DFT results

compound	symmetry	system	method	result
UFe2B6	Immm	-	rVV10	density of states within about 0.4 eV of the Fermi level 0.705 states/eV per atom; spin polarisation near the Fermi level 26.09 %; largest spin moment on one atom 1.200 μB
La5In2As	I4/mcm	neutral Va_La (14-fold site), supercell size: 32 atoms	HSE06	density of states within about 0.4 eV of the Fermi level 0.661 states/eV per atom